First-principles data

At the PET-OMat-S (machine-learned potential) level, the (100) surface of In2CuLa (Cmcm, No. 63) (9.0 Å slab) shows a surface formation energy of 0.8 J m-2. At the DFT-PBEsol level, the (11-20) surface of HgMgS2 (R-3m, No. 166) (3.9 Å slab) shows a conduction band minimum below the vacuum level of 3.7 eV.